First-principles data

1. Ca(100) [Fm-3m] on HoAs(100) [Fm-3m]: r2SCAN+rVV10 W_sep 1.14 J/m2, closest atomic contact across the interface 2.89 Å, work function of the film minus that of the substrate -1.20 eV
2. RuO2(100) [P42/mnm] on AlSb(110) [F-43m]: r2SCAN+rVV10 (remark: this method failed a lab check: work of separation) W_sep 1.81 J/m2
3. BiOCl(001) [P4/nmm] on BaMoO4(001) [I41/a]: r2SCAN+rVV10 W_sep 0.530 J/m2, closest atomic contact across the interface 3.01 Å, interface dipole barrier 0.543 eV
4. SrF2(111) [Fm-3m] on InP(111)B [F-43m], coincidence cell 2: r2SCAN+rVV10 W_sep 0.314 J/m2, closest atomic contact across the interface 3.26 Å, interface dipole barrier -0.270 eV
5. V(110)/YAlO3(001) (orthorhombic perovskite structure) interface: r2SCAN+rVV10 with HSE06 band edges Schottky barrier to the conduction band 2.54 eV
6. tetragonal Ga2 Ge1 P4 Zn1 in I-42m: G₀W₀@r2SCAN (with r2SCAN's spin-orbit coupling added) computed minimum direct band gap (G0W0+SOC) 2.24 eV, computed difference between the direct and fundamental band gaps (G0W0+SOC) 0.09 eV
7. F-43m AlAs(110) on Cmcm InVO4(112): r2SCAN+rVV10 W_sep 1.33 J/m2, closest atomic contact across the interface 1.71 Å, interface dipole barrier 0.0194 eV
8. ZrGe3 in Cmcm: r²SCAN magnetic moment 0.00 μB/atom
9. rhombohedral B1 La1 N2 in R-3c: evGW0 from r2SCAN lowest direct quasiparticle bandgap at the evGW₀ level 3.67 eV
10. Nb2AlC(0001) [P63/mmc] on GaN(0001)A [P63mc], coincidence cell 2: r2SCAN+rVV10 closest atomic contact across the interface 2.07 Å, interface dipole barrier -0.764 eV
11. Mo(110)/N-terminated TaN(0001) (tungsten carbide structure) interface: r2SCAN+rVV10 W_sep 5.81 J/m2, effective work of adhesion min(W_sep, 2γ_metal) 5.81 J/m2, Young–Dupré contact angle 43.6 degrees, interfacial separation 1.49 Å
12. GaSb0.625As0.375–Al0.75In0.25As heterointerface (substrate: In0.35Ga0.65As(001)): HSE06 + SOC CBO (second layer − the first layer) 0.175 eV, VBO (first layer − the second layer) 1.01 eV, computed energy gap of the first layer 0.693 eV, computed energy gap of the second layer 1.88 eV